Calculated properties

Q: What does DFT (r2SCAN) give for an In atom (bonded to 5 O; to 6 O without the defect; 3.89 Å from the defect) at interstitial H (charge -1; as H on metal; nearest metals Ga at 1.6 Å, In at 2.0 Å, Ga at 2.9 Å, Ga at 3.1 Å and Ga at 3.1 Å) in InGaZnO₄ in a low-density amorphous state at 5.24 g/cm³ (remark: such values missed their lab check, which had only other elements; a learned potential made the glass; usually not the lowest form at this charge)?
A: The C_Q(¹¹⁵In) is -255 MHz and the quadrupole asymmetry parameter η is 0.60.